Computed values

At the r²SCAN level, NbPtB (niobium platinum boride) [Pnma] shows a formation energy of -0.64 eV per atom.